Calculated properties

splitting of the silicon model compound Si(SiH3)2(OH)-SiH3 at the Si-Si bond by the HF2⁻ anion in water, with 4 extra explicit water molecules and 1 M etchant, via an associative route other than the lowest route identified by ωB97M-V/C-PCM//B3LYP-D4 (remark: this method missed its lab check) => Gibbs energy barrier at 25 °C (largest rise from the reactants or any minimum reached first) 79.8 kJ/mol
aqueous Zr–N bond cleavage by H2O in Zr(OH)3-NHZr(OH)3 (oxidized Zr nitride surface cluster), microsolvated by 3 additional waters, hydrolysis in pure water by LC-ωPBE-D3(BJ)/SMD//B3LYP-D4 (remark: this method missed its lab check; rough, as its top isn't a saddle; the metal has fewer neighbors than in many solids, so may react far more easily than its film; the metal may hold too few waters; ωB97M-V's barriers on metals are below measured ones; forms with a further bridge, which can be much lower, were left out) => Gibbs energy barrier at 25 °C (largest rise from the reactants or any minimum reached first) 43.9 kJ/mol, log10 of the Eyring rate per bond in s⁻¹ (25 °C, in pure water) 5.1
aqueous-phase oxidation of GeH(SiH3)(OH)-SiH3 (a cluster representing SiGe) at the Ge-Si bond by the HO2⁻ ion, 3 additional explicit water molecules, 1 M etchant, stepwise oxidation, alternative to the lowest pathway found by ωB97M-V/SMD//B3LYP-D4 (remark: this method missed its lab check; the vibrations don't confirm a saddle; ωB97M-V's barriers for Ge and SiGe are far above those from measured etch rates) => Gibbs energy barrier at 25 °C (largest rise from the reactants or any minimum reached first) 37.5 kJ/mol
the aqueous oxidation of the Ge-Si bond of Ge(OH)3-SiH3 (a cluster model of SiGe) by peracetic acid, 3 further explicit waters, etchant at 1 mol/L, an alternative to the lowest path found, one-step oxidation by PBE0-D3(BJ)/SMD//B3LYP-D4 (remark: this method missed its lab check; ωB97M-V's barriers for Ge and SiGe are far above those from measured etch rates) => Gibbs energy barrier at 25 °C (largest rise from the reactants or any minimum reached first) 78.0 kJ/mol
aqueous-phase oxidation of SiH(GeH3)2-GeH3 (a cluster representing SiGe) at the Si-Ge bond by the HO2⁻ ion, 3 additional explicit water molecules, 1 M etchant, stepwise oxidation by ωB97M-V/C-PCM//B3LYP-D4 (remark: this method missed its lab check; ωB97M-V's barriers for Ge and SiGe are far above those from measured etch rates) => Gibbs energy barrier at 25 °C (largest rise from the reactants or any minimum reached first) 52.6 kJ/mol, log10 of the Eyring rate per bond in s⁻¹ (25 °C, 1 mol/L of etchant) 3.6
the aqueous cleavage of the Si-N bond of Si(NH2)2-NH in the ring Si(NH2)2NH(SiH2NH)2 (a cluster model of silicon nitride) by OH⁻, 3 further explicit waters, etchant at 1 mol/L, an alternative to the lowest path found, associative path by r2SCAN-D4/SMD//B3LYP-D4 (remark: this method missed its lab check; ωB97M-V's Si-N barriers are far below those from measured etch rates) => Gibbs energy barrier at 25 °C (largest rise from the reactants or any minimum reached first) 57.9 kJ/mol
H3O⁺-mediated hydrolysis of the Si–N bond of the SiO_xN_y model cluster Si(OSiH3)2(OH)-NHSiH3 in water, 1 M etchant, 3 more waters treated explicitly, associative channel by ωB97M-V/SMD//B3LYP-D4 (remark: this method missed its lab check; ωB97M-V's Si-N barriers are far below those from measured etch rates) => Gibbs energy barrier at 25 °C (largest rise from the reactants or any minimum reached first) 47.6 kJ/mol, log10 of the Eyring rate per bond in s⁻¹ (25 °C, 1 mol/L of etchant) 4.5, log10 of the second-order Eyring rate constant per bond in L mol⁻¹ s⁻¹ (25 °C, dilute limit) 4.5
NH3-assisted Si-O hydrolysis step in aqueous etching of SiO2 (modeled by the SiF3-OSi(OH)3 cluster), with 3 extra explicit water molecules and 1 M etchant, via an associative route other than the lowest route identified by LC-ωPBE-D3(BJ)/SMD//B3LYP-D4 (remark: this method missed its lab check) => Gibbs energy barrier at 25 °C (largest rise from the reactants or any minimum reached first) 67.2 kJ/mol
hydrolysis of the Si–N bond in the silicon nitride cluster model Si(NH2)2(OH)-N(SiH3)2 by water in aqueous solution, 3 additional explicit water molecules, pure water, associative mechanism by DLPNO-CCSD(T)/CBS//B3LYP-D4 plus ωB97M-V/SMD solvation (remark: this method missed its lab check; probably overstates the barrier, as another protonated group would leave first; ωB97M-V's Si-N barriers are far below those from measured etch rates) => Gibbs energy barrier at 25 °C (largest rise from the reactants or any minimum reached first, even off the path) 81.0 kJ/mol, log10 of the Eyring rate per bond in s⁻¹ (25 °C, in pure water) -1.4
the aqueous cleavage of the Si-N bond of SiH3-NHSiH3 (a cluster model of hydrogen-rich nitride or polysilazane) by OH⁻, 3 further explicit waters, etchant at 1 mol/L, an alternative to the lowest path found, associative path by PBE0-D3(BJ)/SMD//B3LYP-D4 (remark: this method missed its lab check; the vibrations don't confirm a saddle; ωB97M-V's Si-N barriers are far below those from measured etch rates) => Gibbs energy barrier at 25 °C (largest rise from the reactants or any minimum reached first) 48.0 kJ/mol
acidic In–As hydrolysis (cluster: In(OH)2(H2O)-AsH2, model for: InAs, etchant: aq. H3O⁺), hydrolysis reaction, 3 additional explicit waters, etchant concentration 1 mol/L by ωB97M-V/C-PCM//B3LYP-D4 (remark: this method missed its lab check; the metal has fewer neighbors than in many solids, so may react far more easily than its film; the metal may hold too few waters; ωB97M-V's barriers on metals are below measured ones) => Gibbs energy barrier at 25 °C (largest rise from the reactants or any minimum reached first) 124.4 kJ/mol, log10 of the Eyring rate per bond in s⁻¹ (25 °C, 1 mol/L of etchant) -9.0
aqueous Si(NHSiH3)(OSiH3)(OH)-OSiH3 + HF reaction (Si–O cleavage, silicon oxynitride cluster model), with 3 extra explicit water molecules and 1 M etchant, via an associative route other than the lowest route identified by ωB97M-V/C-PCM//B3LYP-D4 (remark: this method missed its lab check; a structure keeps a stray imaginary mode) => Gibbs energy barrier at 25 °C (largest rise from the reactants or any minimum reached first) 62.4 kJ/mol
wet-etch step in which aqueous OH⁻ cleaves SiF3-H at the Si-H bond, 1 M etchant, 3 more waters treated explicitly, associative channel by ωB97M-V/C-PCM//B3LYP-D4 (remark: this method missed its lab check) => Gibbs energy barrier at 25 °C (largest rise from the reactants or any minimum reached first) 109.4 kJ/mol, log10 of the Eyring rate per bond in s⁻¹ (25 °C, 1 mol/L of etchant) -6.4
wet-etch step in which aqueous F⁻ breaks the Si-O bond of the SiO2 cluster model SiF3-OSi(OSiH3)3, with 3 extra explicit water molecules and 1 M etchant, via an associative route other than the lowest route identified by ωB97M-V/SMD//B3LYP-D4 (remark: this method missed its lab check; rough, as a constrained structure stands in for a saddle) => Gibbs energy barrier at 25 °C (largest rise from the reactants or any minimum reached first) 40.1 kJ/mol
reaction of HF2⁻ with GeH(GeH3)(OH)-H (a germanium cluster model) in water that breaks the Ge–H bond, 3 more waters included explicitly, 1 mol dm⁻³ etchant, proceeds directly with no adduct by LC-ωPBE-D3(BJ)/SMD//B3LYP-D4 (remark: this method missed its lab check; ωB97M-V's barriers for Ge and SiGe are far above those from measured etch rates) => Gibbs energy barrier at 25 °C (largest rise from the reactants or any minimum reached first) 126.3 kJ/mol, log10 of the Eyring rate per bond in s⁻¹ (25 °C, 1 mol/L of etchant) -9.3
cleavage of the Ga–Sb bond by HF in water for the Ga(OH)2(H2O)-SbH2 cluster model of GaSb, with 3 extra explicit water molecules and 1 M etchant, via a direct route with no adduct, other than the lowest route identified by PBE0-D3(BJ)/SMD//B3LYP-D4 (remark: this method missed its lab check; the metal has fewer neighbors than in many solids, so may react far more easily than its film; the metal may hold too few waters; ωB97M-V's barriers on metals are below measured ones) => Gibbs energy barrier at 25 °C (largest rise from the reactants or any minimum reached first) 118.3 kJ/mol